Calculated properties

## tetragonal CaSc$_4$Zn$_5$ (space group P4/mmm, no. 123)
WC results
remark: doubtful: it includes the strain energy of another functional's geometry
formation energy per atom: -0.30 eV atom⁻¹

## hexagonal Br$_3$La (space group P6$_3$/m, no. 176)
DD-RSH-CAM results
calculated largest gap near E$_F$: 5.589 eV
calculated occupied-unoccupied gap: 5.589 eV
experiment: band gap = 5.3 eV

## rhombohedral ordered Cd$_{0.8}$Hg$_{0.2}$Se (space group R3m, no. 160)
Stillinger-Weber (force field) results
bulk modulus B$_0$: 53 GPa

## monoclinic AsSb$_5$Y$_6$ (space group C2/m, no. 12), neutral Sb vacancy (site 1 of 3), 36-atom supercell, referenced to the pure elements
MACE-MPA-0 (machine-learned potential) results
E$_f$: 2.70 eV

## MgRuO3 (space group P6322)
HSEsol results
DOS near E$_F$ (about ±0.4 eV): 0.407 states/eV per atom
frequency of the highest optical mode at Γ in the computed cell: 710.9 cm-1

## Sc2TaNbO8 (space group C2)
RS-DDH results
calculated largest gap near E$_F$: 5.374 eV
calculated occupied-unoccupied gap: 5.374 eV

## Ba4Ca5 (space group I4/mmm)
r2SCAN+SOC results
DOS near E$_F$ (about ±0.4 eV): 1.445 states/eV per atom

## orthorhombic As$_2$BaMgSn(100) surface (space group Cmc2$_1$, no. 36), 6.8 Å slab
WC results
work function: 3.33 eV

## cubic GeIrPt (space group F$\bar{4}$3m, no. 216), neutral Ge-on-Pt antisite, calculated in a cell of 24 atoms
r2SCAN+SOC results
DOS near E$_F$ (about ±0.4 eV): 0.271 states/eV per atom

## Sc2Rh4Cu2B (space group #139), Al at the B position (Al_B), 1 in every 4 substituted
SevenNet-l3i5 (machine-learned potential) results
substitutional energy: 0.63 eV

## Ag$_3$Pd$_4$, film, in (101) orientation,, ≈8-Å-thick layer, film plane {771} in the underlying cubic frame
DFT (PBEsol) results
work function: 4.72 eV

## La3Au8Al3 (space group P-1), neutral Au vacancy (site 1 of 4), 28-atom cell
r2SCAN meta-GGA results
remark: doubtful: the result may have an error that comes from the set-up or the analysis
average outward movement of the atoms coordinating the defect site: -0.157 Å

## trigonal Al$_2$CoF$_9$ (space group P$\bar{3}$m1, no. 164)
r2SCAN meta-GGA results
spin polarisation of the electronic states near the Fermi level: -100 %
highest spin magnetic moment among all atomic sites: 3.236 μB

## cubic Bi$_3$Zr$_4$ (space group I$\bar{4}$3d, no. 220), Sn dopant on a Bi site, on 1 of 12 sublattice sites
DFT-LDA results
remark: doubtful: it includes the strain energy of another functional's geometry
substitutional energy: -0.37 eV

## La2PtAu3Al4 (space group P-4m2), neutral Au-on-La antisite, 30-atom cell
r2SCAN meta-GGA results
average outward movement of the atoms coordinating the defect site: -0.005 Å
largest host-atom relaxation distance: 0.140 Å

## orthorhombic CdCu$_2$GeSe$_4$(010) surface (space group Pmn2$_1$, no. 31), 13.7 Å slab
PET-OMat-S (machine-learned potential) results
E$_{surf}$: 0.42 J/m²

## monoclinic FeGe$_2$NaO$_6$ (space group C2/c, no. 15)
PBEsol+DMFT results
remark: not the ground state
calculated E$_g$: 4.17 eV

## alpha-OSn (space group P4/nmm, no. 129), Si dopant on a Sn site, on 1 of 16 sublattice sites
r2SCAN+rVV10 results
DOS near E$_F$ (about ±0.4 eV): 0.069 states/eV per atom

## monoclinic Ag$_2$HfS$_8$Sc$_2$Zr (space group C2/m, no. 12)
PET-OMat-S (machine-learned potential) results
formation energy per atom: -1.41 eV atom⁻¹

## monoclinic As$_2$Au$_2$K$_3$Na (space group Pm, no. 6)
TPSS results
calculated E$_g$: 0.84 eV

## monoclinic ordered CdS$_{0.4}$Se$_{0.6}$(100) surface (space group C2, no. 5), 4.7 Å slab
HSE06 hybrid DFT results
ionisation energy: 6.52 eV

## monoclinic Pt$_2$Se$_8$SnV (space group P2/m, no. 10), Pb dopant on a Sn site, on 1 of 4 sublattice sites
PBEsol+DMFT results
remark: doubtful: the cells may differ in a second way, such as a distortion that only some of them made, so their differences needn't come from the stated change
largest screened d-shell local moment in the paramagnetic phase: 1.139 μB
maximum instantaneous local moment of a d shell: 2.083 μB

## tetragonal AgGaS$_2$, Zr dopant on a Ga site, 25% Zr substitution
AM05 results
remark: doubtful: the moment doesn't fit the electron count, so bands are partly filled on this k-mesh
total magnetization of the cell: 0.789 μB
highest spin magnetic moment among all atomic sites: 0.417 μB

## cubic Br$_6$Cs$_2$KMo (space group Fm$\bar{3}$m, no. 225)
r2SCAN meta-GGA results
direction-averaged hole mass m$_h$ (harmonic mean): 2.811 m_e
highest spin magnetic moment among all atomic sites: 2.516 μB

## Ti4AuSiN2 (space group #187), neutral interstitial Au (Au_i), 32-atom host supercell
DFT (PBEsol) results
DOS near E$_F$ (about ±0.4 eV): 0.528 states/eV per atom

## tetragonal Ag$_2$InY$_3$ (space group P4/mmm, no. 123)
SevenNet-l3i5 (machine-learned potential) results
bulk modulus B$_0$: 62 GPa

## orthorhombic AlCuSSe (space group I2$_1$2$_1$2$_1$, no. 24), Zn dopant on an Al site, 25% Zn substitution
HSE06 hybrid DFT results
calculated largest gap near E$_F$: 2.489 eV
calculated occupied-unoccupied gap: 0.000 eV

## cubic FeGaMnMo (space group F$\bar{4}$3m, no. 216), Ge dopant on a Ga site, on 1 of 8 sublattice sites
DFT (PBEsol) results
substitutional energy: 0.08 eV

## hexagonal Bi$_2$GaHf$_6$(10$\bar{1}$0) surface (space group P$\bar{6}$2m, no. 189), 6.6 Å slab
r2SCAN meta-GGA results
E$_{surf}$: 1.40 J/m²

## orthorhombic NbSi$_6$Ti$_2$ (space group C222, no. 21), Bi dopant on a Si site (14-fold site), on 1 of 24 sublattice sites
rMS-RPBEl results
remark: doubtful: it includes the strain energy of another functional's geometry
substitutional energy: 2.06 eV

## tetragonal Ba$_2$MnO$_6$W (space group I4/mmm, no. 139), S dopant on an O site, on 1 of 18 sublattice sites
DFT (PBEsol) results
remark: not the ground state
total magnetization of the cell: 15 μB
highest spin magnetic moment among all atomic sites: 4.086 μB

## tetragonal ordered Zr$_{0.5}$Ti$_{0.5}$N (space group I4$_1$/amd, no. 141), neutral N vacancy, 32-atom supercell, referenced to the pure elements
PET-OMAD-S (machine-learned potential) results
E$_f$: 2.93 eV